* monoclinic Tl3In2Br6 (#12): r2SCAN+rVV10 mean Bader basin volume V_Bader of Tl 32.9 Å3, mean Bader basin volume V_Bader of In 23.0 Å3, mean Bader basin volume V_Bader of Br 35.4 Å3
* LiBa3RuIrO9 (P63mc): r2SCAN mean Bader basin volume V_Bader of Li 3.0 Å3, mean Bader basin volume V_Bader of Ba 22.2 Å3, mean Bader basin volume V_Bader of Ru 9.7 Å3, mean Bader basin volume V_Bader of Ir 10.4 Å3, mean Bader basin volume V_Bader of O 13.0 Å3
* CeU4CN4 (R-3m): r2SCAN mean Bader basin volume V_Bader of Ce 18.3 Å3, mean Bader basin volume V_Bader of U 17.9 Å3, mean Bader basin volume V_Bader of C 13.3 Å3, mean Bader basin volume V_Bader of N 12.3 Å3
* tetragonal VMo2Ge (#131): r2SCAN mean Bader basin volume V_Bader of V 11.1 Å3, mean Bader basin volume V_Bader of Mo 15.4 Å3, mean Bader basin volume V_Bader of Ge 16.1 Å3
* monoclinic KPrPdO3 (#12): r2SCAN mean Bader basin volume V_Bader of K 18.7 Å3, mean Bader basin volume V_Bader of Pr 17.2 Å3, mean Bader basin volume V_Bader of Pd 17.3 Å3, mean Bader basin volume V_Bader of O 13.9 Å3
* monoclinic C16H12Cl4N2 (#14): r2SCAN+rVV10 mean Bader basin volume V_Bader of C 9.8 Å3, mean Bader basin volume V_Bader of H 6.6 Å3, mean Bader basin volume V_Bader of N 14.0 Å3, mean Bader basin volume V_Bader of Cl 28.6 Å3
* orthorhombic Rb2CmCl5 (#62): r2SCAN+rVV10 mean Bader basin volume V_Bader of Rb 26.3 Å3, average QTAIM atomic volume of Cm 19.1 Å3, mean Bader basin volume V_Bader of Cl 31.7 Å3
* BaSr3 (Pmmm): r2SCAN mean Bader basin volume V_Bader of Ba 53.9 Å3, mean Bader basin volume V_Bader of Sr 60.8 Å3
* tetragonal Ta4Nb3Pt (#123): r2SCAN mean Bader basin volume V_Bader of Ta 17.2 Å3, mean Bader basin volume V_Bader of Nb 16.4 Å3, mean Bader basin volume V_Bader of Pt 22.3 Å3
* monoclinic YScO2(O2) (#8): r2SCAN mean Bader basin volume V_Bader of Y 11.9 Å3, mean Bader basin volume V_Bader of Sc 8.8 Å3, mean Bader basin volume V_Bader of O 12.4 Å3
* orthorhombic FrNaHgSe2 (#67): r2SCAN+rVV10 mean Bader basin volume V_Bader of Fr 43.8 Å3, mean Bader basin volume V_Bader of Na 10.1 Å3, mean Bader basin volume V_Bader of Hg 29.7 Å3, mean Bader basin volume V_Bader of Se 41.4 Å3
* Y3Pd7Au2 (R-3m): r2SCAN mean Bader basin volume V_Bader of Y 15.9 Å3, mean Bader basin volume V_Bader of Pd 19.2 Å3, mean Bader basin volume V_Bader of Au 20.8 Å3
* Tl2Ag2ZrSe4 (C2/m): r2SCAN+rVV10 mean Bader basin volume V_Bader of Tl 29.1 Å3, mean Bader basin volume V_Bader of Ag 18.5 Å3, mean Bader basin volume V_Bader of Zr 13.9 Å3, mean Bader basin volume V_Bader of Se 28.6 Å3
* hexagonal Ti2Ir2GaAl (#187): r2SCAN mean Bader basin volume V_Bader of Ti 10.0 Å3, mean Bader basin volume V_Bader of Ir 25.0 Å3, mean Bader basin volume V_Bader of Ga 12.4 Å3, mean Bader basin volume V_Bader of Al 6.3 Å3
* hexagonal Hf4AlSnC2 (#187): r2SCAN mean Bader basin volume V_Bader of Hf 14.0 Å3, mean Bader basin volume V_Bader of Al 24.3 Å3, mean Bader basin volume V_Bader of Sn 27.1 Å3, mean Bader basin volume V_Bader of C 14.0 Å3
* LaRhGa4 (Pmma): r2SCAN mean Bader basin volume V_Bader of La 22.4 Å3, mean Bader basin volume V_Bader of Rh 19.8 Å3, mean Bader basin volume V_Bader of Ga 17.8 Å3
* Ca2Pd4GeSi (P-3m1): r2SCAN mean Bader basin volume V_Bader of Ca 13.9 Å3, mean Bader basin volume V_Bader of Pd 22.1 Å3, mean Bader basin volume V_Bader of Ge 19.6 Å3, mean Bader basin volume V_Bader of Si 18.7 Å3
* monoclinic K2UPuS4 (#10): r2SCAN+rVV10 mean Bader basin volume V_Bader of K 20.9 Å3, mean Bader basin volume V_Bader of U 21.3 Å3, mean Bader basin volume V_Bader of Pu 21.1 Å3, mean Bader basin volume V_Bader of S 32.6 Å3
* Zr3Be2B4 (C2/m): r2SCAN mean Bader basin volume V_Bader of Zr 12.7 Å3, mean Bader basin volume V_Bader of Be 3.3 Å3, mean Bader basin volume V_Bader of B 14.0 Å3
* orthorhombic La2Au3Al (#69): r2SCAN mean Bader basin volume V_Bader of La 22.0 Å3, mean Bader basin volume V_Bader of Au 29.1 Å3, mean Bader basin volume V_Bader of Al 13.4 Å3
* Zr5GaSn3 (P63/mcm): r2SCAN mean Bader basin volume V_Bader of Zr 16.9 Å3, mean Bader basin volume V_Bader of Ga 20.9 Å3, mean Bader basin volume V_Bader of Sn 29.3 Å3
* monoclinic La2O2(SeO3) (#7): r2SCAN mean Bader basin volume V_Bader of La 19.5 Å3, mean Bader basin volume V_Bader of Se 18.3 Å3, mean Bader basin volume V_Bader of O 15.6 Å3
* tetragonal RbNa2PO4 (#121): r2SCAN mean Bader basin volume V_Bader of Rb 24.1 Å3, mean Bader basin volume V_Bader of Na 9.0 Å3, mean Bader basin volume V_Bader of P 2.9 Å3, mean Bader basin volume V_Bader of O 17.8 Å3
* monoclinic Gd3Au4Al2 (#12): r2SCAN mean Bader basin volume V_Bader of Gd 17.7 Å3, mean Bader basin volume V_Bader of Au 30.1 Å3, mean Bader basin volume V_Bader of Al 10.5 Å3
* SrCa2Pd6Pt3 (R-3m): r2SCAN mean Bader basin volume V_Bader of Sr 17.3 Å3, mean Bader basin volume V_Bader of Ca 13.3 Å3, mean Bader basin volume V_Bader of Pd 19.3 Å3, mean Bader basin volume V_Bader of Pt 21.2 Å3
* tetragonal Nb2MoCu (#123): r2SCAN mean Bader basin volume V_Bader of Nb 15.2 Å3, mean Bader basin volume V_Bader of Mo 17.8 Å3, mean Bader basin volume V_Bader of Cu 15.3 Å3
* orthorhombic MgNiRh (#74): r2SCAN mean Bader basin volume V_Bader of Mg 5.7 Å3, mean Bader basin volume V_Bader of Ni 14.9 Å3, mean Bader basin volume V_Bader of Rh 22.1 Å3
* tetragonal BaPtSn3 (#107): r2SCAN mean Bader basin volume V_Bader of Ba 27.3 Å3, mean Bader basin volume V_Bader of Pt 28.1 Å3, mean Bader basin volume V_Bader of Sn 26.8 Å3
* tetragonal pentavanadium trisilicide: r2SCAN mean Bader basin volume V_Bader of V 10.9 Å3, mean Bader basin volume V_Bader of Si 16.5 Å3
* La3Rh7Cu2 (R-3m): r2SCAN mean Bader basin volume V_Bader of La 19.7 Å3, mean Bader basin volume V_Bader of Rh 18.1 Å3, mean Bader basin volume V_Bader of Cu 12.9 Å3
* orthorhombic Pd5ZnIn2 (#55): r2SCAN mean Bader basin volume V_Bader of Pd 17.1 Å3, mean Bader basin volume V_Bader of Zn 11.8 Å3, mean Bader basin volume V_Bader of In 14.8 Å3
* monoclinic Co2Te3Se (#12): r2SCAN+rVV10 mean Bader basin volume V_Bader of Co 11.6 Å3, mean Bader basin volume V_Bader of Te 27.1 Å3, mean Bader basin volume V_Bader of Se 23.8 Å3